Task: estimate the r2SCAN+rVV10 result for a cubic LaSe(100)/chalcopyrite MgGeAs2(101) junction, fit 3 (remark: this method failed a lab check: work of separation).
Answer: work of separation (WoS) 1.05 J/m²

Task: estimate the r2SCAN+rVV10 with HSE06 band edges result for monoclinic Y2SiO5(20-1) deposited on trigonal TiS2(0001).
Answer: VBM of Y2SiO5 relative to TiS2 -2.45 eV and CBM of Y2SiO5 relative to TiS2 3.49 eV

Task: estimate the HSE06 with r2SCAN's spin-orbit shift result for BiI3 on MoSe2.
Answer: computed band gap Eg of MoSe2 1.79 eV and computed band gap Eg of BiI3 2.16 eV

Q: What does r2SCAN+rVV10 with HSE06 band edges give for cubic CdTe(110) deposited on zircon-type CaCrO4(100)?
A: The VBM of CdTe relative to CaCrO4 is 3.18 eV and the CBM of CdTe relative to CaCrO4 is 0.916 eV.

Task: estimate the r2SCAN+rVV10 with HSE06 band edges result for P63/mmc Na3Sb(0001) on P42/mnm TiO2(101).
Answer: VBM of Na3Sb relative to TiO2 2.81 eV and CBM of Na3Sb relative to TiO2 0.324 eV

Task: estimate the r2SCAN+rVV10 with HSE06 band edges result for a tetragonal TiAlN2(001) [rock salt (100)] contact to rhombohedral InSe(0001) (remark: this method failed a lab check: a barrier's change between two metals on one substrate).
Answer: n-SBH 0.153 eV and p-SBH 0.971 eV

Task: estimate the r2SCAN+rVV10 with HSE06 band edges result for ML WSi2N4 on a Re(0001) electrode (remark: this method failed a lab check: a barrier's change between two contacts, against spectra).
Answer: n-SBH 0.898 eV and p-SBH 1.80 eV

Task: estimate the r2SCAN+rVV10 result for an orthorhombic Ni2Si(001)/monoclinic BaBiO3(111) junction.
Answer: closest atomic contact across the interface 1.62 Å and interface dipole potential 0.443 eV